First-principles data

r2SCAN+rVV10 gives the MnF$_2$(101) (P4$_2$/mnm)/SnO$_2$(101) (P4$_2$/mnm) interface, fit 3 a work of separation of 2.35 J/m², a shortest distance across of 2.06 Å and an interface dipole of -0.628 eV.
r2SCAN+rVV10 with HSE06 band edges predicts that P63mc BeO(10-10) on Pnma SrCaSn(001) has a valence offset (film less substrate) of -5.44 eV and a conduction offset (film less substrate) of 3.53 eV.